{"formula": "rhombohedral LaTlSe2", "sg": "No. 166", "xc": "HSEsol", "E_f [eV/atom]": -1.59}
{"formula": "orthorhombic Fe2La2S5", "sg": "No. 36", "xc": "DFT-r2SCAN", "mass density [g/cm³]": 4.90, "signed distance to the hull of all other phases (positive above) [meV per atom]": 23, "cohesive energy [eV/atom]": 5.17, "lab value": "density = 4.84 g/cm³ (orthorhombic, X-ray density, X-ray diffraction)"}
{"formula": "rhombohedral BiYPo2Se", "sg": "No. 160", "xc": "optB86b-vdW", "volume per atom [Å3/atom]": 33.6}
{"formula": "trigonal Ta2TiCo2Te4", "sg": "No. 164", "xc": "r2SCAN+rVV10", "E_f [eV/atom]": -0.34}
{"formula": "half-Heusler PbAuGd", "xc": "DFT-r2SCAN", "G [GPa]": 36, "Young's modulus E [GPa]": 94}
{"formula": "tetragonal Na2K2SiSe4", "sg": "No. 81", "xc": "r2SCAN+rVV10", "volume per atom [Å3/atom]": 28.4}
{"formula": "tetragonal La2CsBr5", "sg": "No. 140", "xc": "r2SCAN+rVV10", "mass density [g/cm³]": 5.11, "signed distance to the hull of all other phases (positive above) [meV per atom]": 35, "cohesive energy [eV/atom]": 4.14}
{"formula": "tetragonal HfMnSr2O6", "sg": "No. 87", "xc": "DFT (r2SCAN)", "starting DFT (r2SCAN) gap for G0W0 [eV]": 2.44}
{"formula": "LiBF4", "sg": "Cmcm", "xc": "DFT-r2SCAN", "optical dielectric constant": 1.86}
{"formula": "tetragonal MnBaSbAs", "sg": "No. 129", "xc": "DFT-r2SCAN", "E_f [eV/atom]": -0.93}
{"formula": "tetragonal Pd2CoF6", "sg": "No. 136", "xc": "r2SCAN+U", "mass density [g/cm³]": 5.37, "signed distance to the hull of all other phases (positive above) [meV per atom]": 11}
{"formula": "monoclinic VZrSe4", "sg": "No. 10", "xc": "DFT-r2SCAN", "E_f [eV/atom]": -1.15}